compound; space group; theory; remark; cell volume per atom [Å³/atom]
ordered ZrSe₀.₅S₀.₅; Imma; GFN1-xTB (tight binding); doubtful: it relaxed to a cell whose proportions differ from the given one's by over 8%; 21.0